First-principles data

When C15 TaV<sub>2</sub> [#227] is calculated with r²SCANh, the spin moment of Ta is 0.05 μB and the spin moment of V is 0.06 μB. We ran r²SCAN+D3 on TaCl<sub>3</sub> [#12] and found that its spin moment of Ta is 0.00 μB. When TaMn<sub>2</sub> Laves phase is calculated with PBEsol, the spin moment of Ta is 0.01 μB and the spin moment of Mn is 0.63 μB. We ran PBE on C14 Laves phase TaFe<sub>2</sub> and found that its spin moment of Ta is 0.11 μB and its spin moment of Fe is 1.52 μB.